Task: estimate the RPBE-D3//r2SCAN+rVV10 result for CF adsorbate on non-crystalline SiO2 with an areal density of 4.1 OH groups per nm² (0.69 intact molecules per nm²) (remark: the same calculation in r2SCAN+rVV10 missed its lab check; one small patch, and a learned potential made the glass; the surface is metastable, as it has a lower form; at best metastable, as a reacted form is lower in r2SCAN+rVV10).
Answer: adsorbate binding energy E_b (more negative = stronger binding) -0.37 eV